{"formula": "HfSnS4", "sg": "Imma, orthorhombic", "xc": "GGA-PBE", "computed widest DOS gap near the Fermi level EF [eV]": 0.425, "computed energy gap between occupied and unoccupied states [eV]": 0.425}